{"formula": "orthorhombic nickel monoboride (010)/tungsten(100) [Im3̄m] interface, coincidence cell 4", "xc": "r2SCAN+rVV10", "interface separation energy [J/m²]": 4.50, "minimum interfacial distance [Å]": 2.33, "junction contact potential [eV]": 0.636}
{"formula": "cubic beryllium selenide (110)/tetragonal copper gallium sulfide (110) interface, coincidence cell 2", "xc": "r2SCAN+rVV10", "interface separation energy [J/m²]": 0.202, "minimum interfacial distance [Å]": 2.15, "interface dipole [eV]": -0.0477}
{"formula": "tetragonal barium triselenide (001)/cubic lanthanum zirconate (110) interface", "xc": "r2SCAN+rVV10", "interface separation energy [J/m²]": 0.346, "minimum interfacial distance [Å]": 2.45, "interface dipole [eV]": 0.993}
{"formula": "cubic YNiSb(100)/cubic xenon(100) interface, coincidence cell 4", "xc": "r2SCAN+rVV10", "interface separation energy [J/m²]": 0.347, "minimum interfacial distance [Å]": 2.98, "interface dipole [eV]": 1.30}
{"formula": "P63/mcm Zr5Al3C(10-10) on P63/mmc MnSb(10-10)", "xc": "r2SCAN+rVV10", "interface separation energy [J/m²]": 2.39, "minimum interfacial distance [Å]": 2.61, "junction contact potential [eV]": -0.0227}
{"formula": "trigonal BaMg₂Sb₂(0001)/monoclinic scandium tantalate (010) interface", "xc": "r2SCAN+rVV10", "interface separation energy [J/m²]": 0.775, "minimum interfacial distance [Å]": 2.04, "interface dipole [eV]": 0.589}
{"formula": "orthorhombic scandium digermanide (010)/orthorhombic BaSiN₂(010) interface", "xc": "r2SCAN+rVV10", "remark": "this method failed a lab check: work of separation", "interface separation energy [J/m²]": 0.781}
{"formula": "hexagonal magnesium(0001)/trigonal hafnium diselenide (0001) interface", "xc": "r2SCAN+rVV10", "remark": "this method failed a lab check: work of separation", "interface separation energy [J/m²]": 0.528}
{"formula": "rhombohedral KDyS₂(101̄4)/rhombohedral RbTmS₂(101̄4) interface", "xc": "r2SCAN+rVV10", "interface separation energy [J/m²]": 1.07, "minimum interfacial distance [Å]": 2.74, "interface dipole [eV]": 0.217}
{"formula": "cubic platinum(111)/monoclinic niobium diantimonide (101̄) interface, coincidence cell 2", "xc": "r2SCAN+rVV10", "interface separation energy [J/m²]": 2.48, "minimum interfacial distance [Å]": 2.51, "junction contact potential [eV]": 1.01}
{"formula": "tetragonal dinickel boride (101)/cubic gold(110) interface, coincidence cell 4", "xc": "r2SCAN+rVV10", "interface separation energy [J/m²]": 2.88, "minimum interfacial distance [Å]": 2.18, "junction contact potential [eV]": -0.113}
{"formula": "cubic YPd₃(111)/hexagonal hafnium(0001) interface", "xc": "r2SCAN+rVV10", "interface separation energy [J/m²]": 3.86, "minimum interfacial distance [Å]": 2.58, "junction contact potential [eV]": -0.482}
{"formula": "hexagonal chromium aluminum carbide (0001)/tetragonal dizirconium silicide (001) interface, coincidence cell 2", "xc": "r2SCAN+rVV10", "interface separation energy [J/m²]": 4.44, "minimum interfacial distance [Å]": 2.26, "junction contact potential [eV]": -0.0227}
{"formula": "trigonal zirconium diselenide (0001)/orthorhombic ruthenium diantimonide (010) interface", "xc": "r2SCAN+rVV10", "interface separation energy [J/m²]": 0.292, "minimum interfacial distance [Å]": 2.69, "interface dipole [eV]": 0.572}
{"formula": "cubic barium selenide (100)/cubic barium sulfide (100) interface", "xc": "r2SCAN+rVV10", "interface separation energy [J/m²]": 0.887, "minimum interfacial distance [Å]": 3.23, "interface dipole [eV]": 0.408}
{"formula": "trigonal magnesium antimonide (0001)/cubic germanium(111) interface", "xc": "r2SCAN+rVV10", "interface separation energy [J/m²]": 1.22, "minimum interfacial distance [Å]": 2.66, "interface dipole [eV]": -0.999}